First-principles data

| Formula | Symmetry | Theory | Shear elastic modulus [GPa] | Young modulus [GPa] |
|---|---|---|---|---|
| Mn4BeB3 (manganese beryllium boride) | Imm2, No. 44 | DFT-r2SCAN | 169 | 387 |